Computed values

DD-RSH-CAM run on zinc-blende GaSb (F-43m), interstitial Ta finished: Ta–Ga nearest-neighbour bond length for charge +2 = 2.77 angstrom, Ta–Ga nearest-neighbour bond length for charge +1 = 2.62 angstrom, Ta–Ga nearest-neighbour bond length for charge 0 = 2.59 angstrom, Ta–Ga nearest-neighbour bond length for charge -1 = 2.57 angstrom